orthorhombic B4P3N (No. 44) by r2SCAN+rVV10 → mean bond length at the P site for 3-fold coordination 1.851 angstrom
Ca4Pd4AsP3 (Fmm2) by r2SCAN meta-GGA → mean bond length at the P site for 3-fold coordination 2.349 angstrom